First-principles data

With r2SCAN+D3(BJ)-ATM, we obtain for ZnN<sub>2</sub>H<sub>4</sub>Te (P2<sub>1</sub>) a theoretical largest spacing between adjacent energy levels near the Fermi level of 2.851 eV and a theoretical energy gap between occupied and unoccupied states of 2.851 eV.
Calculations on K2NiF4-type ZrBa<sub>2</sub>O<sub>4</sub> with GW (G0W0@r2SCAN) yield a theoretical largest spacing between adjacent energy levels near the Fermi level of 4.644 eV and a theoretical energy gap between occupied and unoccupied states of 4.644 eV.
With vdW-DF3-opt2, we obtain for Cl substituting for Se (next to 3 Be and 1 Cd) in Be2CdSe3 (Fdd2) (1 in 12) a theoretical largest spacing between adjacent energy levels near the Fermi level of 1.518 eV and a theoretical energy gap between occupied and unoccupied states of 0.000 eV.
With DFT-HSE06, we obtain for a neutral Zr vacancy (site 1 of 2) in Zr3Pd4Sb4 (I-42m) (33-atom cell) a theoretical largest spacing between adjacent energy levels near the Fermi level of 0.338 eV and a theoretical energy gap between occupied and unoccupied states of 0.000 eV.
Calculations on Te-site Sn in Ga<sub>2</sub>S<sub>2</sub>Te (I4<sub>1</sub>md) (sublattice concentration 1/6) with DFT-HSE06 (remark: doubtful) yield a theoretical largest spacing between adjacent energy levels near the Fermi level of 1.198 eV.
Calculations on Mn substituting for Nb in LiNbO2 (P63/mmc) (1 in 8) with HSEsol (remark: doubtful) yield a theoretical largest spacing between adjacent energy levels near the Fermi level of 0.493 eV.
Calculations on O-site Br in Sc<sub>2</sub>BaO<sub>4</sub> (I4<sub>1</sub>/amd) (sublattice concentration 1/16) with DFT (LDA) yield a theoretical largest spacing between adjacent energy levels near the Fermi level of 2.683 eV and a theoretical energy gap between occupied and unoccupied states of 0.000 eV.
With DD-RSH-CAM, we obtain for AlInSc<sub>2</sub>N<sub>4</sub> (P4mm) a theoretical largest spacing between adjacent energy levels near the Fermi level of 1.588 eV and a theoretical energy gap between occupied and unoccupied states of 1.588 eV.
Calculations on a neutral missing O atom (next to 1 Fe) in Fe<sub>2</sub>BiScO<sub>6</sub> (Amm2) (30 atoms per supercell) with DFT-HSE06 (remark: not the ground state) yield a theoretical largest spacing between adjacent energy levels near the Fermi level of 1.595 eV, a theoretical energy gap between occupied and unoccupied states of 1.595 eV, a net μ<sub>spin</sub> per cell of 28 μB and a maximum site-projected spin moment of 3.955 μB.
Calculations on Cd-site Ta in cadmium indium oxide (I4<sub>1</sub>/amd) (sublattice concentration 1/4) with DFT-PBEsol yield a theoretical largest spacing between adjacent energy levels near the Fermi level of 0.700 eV and a theoretical energy gap between occupied and unoccupied states of 0.000 eV.
Calculations on barium hydride nitride (R3m) with DD-PBE0 yield a theoretical largest spacing between adjacent energy levels near the Fermi level of 2.351 eV and a theoretical energy gap between occupied and unoccupied states of 2.351 eV.
With HSE06+D3(BJ), we obtain for I substituting for Cl (2-fold site) in WCl3Br (C2/m) (16.7% I) a theoretical largest spacing between adjacent energy levels near the Fermi level of 0.939 eV and a theoretical energy gap between occupied and unoccupied states of 0.876 eV.
With DD-r2SCANH, we obtain for O-site S (next to 2 Cu) in CuLuO<sub>3</sub> (Pnma) (sublattice concentration 1/24) a theoretical largest spacing between adjacent energy levels near the Fermi level of 1.063 eV and a theoretical energy gap between occupied and unoccupied states of 1.063 eV.
With HSE12s, we obtain for Zn-site Ge in zinc blende ZnS (F-43m) (sublattice concentration 1/16) a theoretical largest spacing between adjacent energy levels near the Fermi level of 2.243 eV and a theoretical energy gap between occupied and unoccupied states of 2.243 eV. As measured, undoped ZnS (zincblende, F-43m) has a band gap of 3.54 eV (300 K, direct).
Calculations on Lu-site In in M-type lutetium orthotantalate (sublattice concentration 1/4) with DFT-HSE06 yield a theoretical largest spacing between adjacent energy levels near the Fermi level of 5.071 eV and a theoretical energy gap between occupied and unoccupied states of 5.071 eV.
Calculations on MgPbSnS3 (P3m1) with PBE0-1/3+SOC yield a theoretical largest spacing between adjacent energy levels near the Fermi level of 1.334 eV and a theoretical energy gap between occupied and unoccupied states of 1.334 eV.
Calculations on Cu-site Sn in dicopper oxide (Pn-3m) (sublattice concentration 1/16) with mBEEF yield a theoretical largest spacing between adjacent energy levels near the Fermi level of 0.633 eV and a theoretical energy gap between occupied and unoccupied states of 0.000 eV. In experiments on undoped Cu2O (Pn-3m), the band gap is 2.17 eV (0 K, direct).
Calculations on Si substituting for C in trigonal silver fulminate (AgNCO) (R-3) (1 in 6) with DFT-r2SCAN yield a theoretical largest spacing between adjacent energy levels near the Fermi level of 1.598 eV and a theoretical energy gap between occupied and unoccupied states of 1.598 eV.
With DFT-HSE06, we obtain for ZrTl<sub>2</sub>Br<sub>6</sub> (R-3) a theoretical largest spacing between adjacent energy levels near the Fermi level of 3.560 eV and a theoretical energy gap between occupied and unoccupied states of 3.560 eV.
With DFT-PBEsol, we obtain for Te-site Bi in CsTe (Pbam) (sublattice concentration 1/16) (remark: doubtful) a theoretical largest spacing between adjacent energy levels near the Fermi level of 0.631 eV.
Calculations on Sn-site Se in dicalcium stannate (Pbam) (sublattice concentration 1/4) with DFT-HSE06 yield a theoretical largest spacing between adjacent energy levels near the Fermi level of 3.666 eV and a theoretical energy gap between occupied and unoccupied states of 3.666 eV. Experiment gives undoped Ca2SnO4 (Pbam) a band gap of 5.05 eV.
With r2SCAN-L, we obtain for a neutral Zn-on-Hg antisite defect (site 1 of 2) in ZnHgCdTe<sub>3</sub> (P3m1) (36 atoms per supercell) a theoretical largest spacing between adjacent energy levels near the Fermi level of 0.460 eV and a theoretical energy gap between occupied and unoccupied states of 0.460 eV.
With DFT-HSE06, we obtain for Zn<sub>5</sub>Cd<sub>2</sub>S<sub>6</sub>Te (R3m) a theoretical largest spacing between adjacent energy levels near the Fermi level of 1.024 eV and a theoretical energy gap between occupied and unoccupied states of 1.024 eV.
With DFT-HSE06, we obtain for Se-site S in a sheet of Si<sub>2</sub>Se (sublattice concentration 1/16) a theoretical largest spacing between adjacent energy levels near the Fermi level of 0.709 eV and a theoretical energy gap between occupied and unoccupied states of 0.709 eV.